DFT results

[DFT-PBEsol] Hf2PdN (Cmcm, orthorhombic), uniaxially strained by +2% along [100]: density of states within about 0.2 eV of the Fermi level = 0.636 states/eV per atom, energy relative to the unstrained cell = 3.919 meV/atom, uniaxial stress, positive in tension = 4.209 GPa
[DFT-PBEsol] Nb2W3Mo4 (P-3m1, trigonal) (remark: without LO-TO splitting): highest zone-center phonon = 253 cm-1
[PBEsol+DMFT] V3PtB4 (Pmmm, orthorhombic): largest lasting moment of a d shell in the paramagnet = 0.321 μB, largest instantaneous moment of a d shell = 1.827 μB, mass enhancement of the quasiparticles = 1.258
[DFT-PBEsol] Pb2ZnS2Se (Cmc2_1, orthorhombic), at the lattice parameters of Cd2ZnS2Se (remark: doubtful): hole mass (harmonic mean over directions) = 0.444 m_e
[SCAN+rVV10] TaNbPd (P4/nmm, tetragonal), (001) plane strained biaxially by -3%: density of states within about 0.2 eV of the Fermi level = 0.682 states/eV per atom
[DFT-HSE06] stannite BeCu2SnSe4: calculated smallest direct gap = 0.619 eV
[DFT-HSE06] NiAlSn (I4mm, tetragonal) (remark: doubtful: it includes the strain energy of another functional's geometry): formation energy = -0.12 eV/atom
[DFT-r2SCAN] ordered Sn0.25Si0.75O2 (C2, monoclinic), (001) plane strained biaxially by +1.5%: volume = 15.6 Å³/atom
[SevenNet-0 (machine-learned potential)] TaNbSi3C5 (P3m1, trigonal), uniaxially strained by +1% along [1-100]: energy relative to the unstrained cell = 0.785 meV/atom, uniaxial stress, positive in tension = 2.150 GPa
[LAK] NiCuAl2 (P4/mmm, tetragonal), (001) plane strained biaxially by +2%: calculated band gap = 0.00 eV
[DFT (LDA)] HfZrIr6B (F-43m, cubic), (001) plane strained biaxially by +3%: density of states within about 0.2 eV of the Fermi level = 0.432 states/eV per atom
[PET-OMAD-S (machine-learned potential)] Zr4MoN5 (R-3m, rhombohedral): formation energy = -1.63 eV/atom
[DFT-r2SCAN] FeCoSi (P6_3/mmc, hexagonal) (remark: doubtful): shear modulus (Hill average) = 63.06 GPa, Young's modulus (Hill average) = 171.5 GPa, elastic constant C11 = 352.7 GPa, elastic constant C12 = 167.4 GPa, elastic constant C13 = 111.2 GPa, elastic constant C33 = 357.9 GPa
[LC-ωPBE] C2Cl4N3P (Cmcm, orthorhombic), at 1.5 GPa: calculated smallest direct gap = 10.85 eV
[DFT-r2SCAN] rock-salt ZnS (Fm-3m), -1.6% biaxial strain in the (001) plane: density of states within about 0.2 eV of the Fermi level = 0.082 states/eV per atom, energy relative to the unstrained cell = 4.554 meV/atom, mean in-plane stress, positive in tension = -2.888 GPa
[PET-OMat-S (machine-learned potential)] Mg2HgZnSeTe3 (Pmm2): shear modulus (Hill average) = 13.60 GPa, Young's modulus (Hill average) = 36.36 GPa, Poisson's ratio (Hill average) = 0.337, longitudinal speed of sound in a polycrystal = 3.316 km/s, transverse speed of sound in a polycrystal = 1.645 km/s, elastic Debye temperature = 173.0 K